DFT results

According to PBEsol, CuAu-ordered GaAlN₂ (-1% (001) biaxial strain) has an a-axis length of 3.112 Å, a cell length c of 4.474 Å, a ρ_calc of 4.780 g/cm^3, an avg. NN distance rNN of 1.903 Å, a minimum first-shell coordination distance d_min of Ga of 1.943 Å and a maximum first-shell bond length around gallium of 1.943 Å. According to PBEsol, GaAlP₂ (space group P4̄m2, no. 115) (+2.4% (110) biaxial strain) has an a-axis length of 3.858 Å, a cell length c of 5.577 Å, a ρ_calc of 3.176 g/cm^3, an avg. NN distance rNN of 2.380 Å, a minimum first-shell coordination distance d_min of P of 2.379 Å and a maximum first-shell bond length around phosphorus of 2.381 Å. According to PBEsol, Ge₅Si (space group P3m1, no. 156) has an a-axis length of 3.991 Å, a cell length c of 9.761 Å, a ρ_calc of 4.826 g/cm^3, an avg. NN distance rNN of 2.431 Å, a minimum first-shell coordination distance d_min of Ge of 2.405 Å and a maximum first-shell bond length around germanium of 2.465 Å. When KHF2 (I4/mcm) is measured, a = 5.681, c = 6.824 Å (tetragonal) and the density is 2.37 g/cm³ (α, relative density). At the r2SCAN level, α-KHF2 (space group I4/mcm) shows an a-axis length of 5.608 Å, a cell length c of 6.705 Å, a ρ_calc of 2.460 g/cm^3, an avg. NN distance rNN of 1.538 Å and a mean separation ⟨d⟩ between potassium and its 8 closest neighbors of 2.729 Å. Experimentally, MgTe (P63mc) has a = 4.53, c = 7.34 Å (wurtzite) and a density of 3.85 g/cm³ (wurtzite). At the PBEsol level, wurtzite magnesium telluride shows an a-axis length of 4.562 Å, a cell length c of 7.414 Å, a ρ_calc of 3.775 g/cm^3 and an avg. NN distance rNN of 2.788 Å. According to PBEsol, ScInN₂ (space group I4̄2d, no. 122) has an a-axis length of 4.900 Å, a cell length c of 9.889 Å, a ρ_calc of 5.253 g/cm^3 and an avg. NN distance rNN of 2.110 Å. When KH (Fm-3m) is measured, a = 5.7 Å (B1) and the density is 1.43 g/cm³ (rock salt, X-ray density). At the PBEsol level, KH (potassium hydride) (space group Fm3̄m, no. 225) shows an a-axis length of 5.604 Å, a ρ_calc of 1.514 g/cm^3 and an avg. NN distance rNN of 2.802 Å. At the PBEsol level, YGaN₂ (space group P4̄m2, no. 115) (+0.75% (110) biaxial strain) shows an a-axis length of 3.453 Å, a cell length c of 4.869 Å, a ρ_calc of 5.340 g/cm^3, an avg. NN distance rNN of 2.068 Å, a minimum first-shell coordination distance d_min of Ga of 2.018 Å and a maximum first-shell bond length around gallium of 2.018 Å.